First-principles data

Si3C2 (space group Cm) (-0.8% (001) biaxial strain) was studied in r2SCAN, where its min. optical phonon freq. at Γ (imag. as negative) equals 166.0 cm-1.